Computed values

r²SCAN gives Ta2Nb2C3Sb2 (P-3m1) a formation energy of -0.51 eV per atom.
Measurements on Al2TiO5 (Cmcm) find a formation enthalpy of -629.9 kcal/mol, or -3.414 eV/atom (298 K). r²SCAN gives Al$_{2}$TiO$_{5}$ (aluminum titanium oxide) (Amm2) a formation energy of -3.28 eV per atom.
r²SCAN gives intermetallic NaLa$_{4}$Pd$_{15}$ (P4/mmm) a formation energy of -0.66 eV per atom.
r²SCAN gives Lu$_{2}$NiSb$_{2}$ (lutetium nickel antimonide) (R3m) a formation energy of -1.03 eV per atom.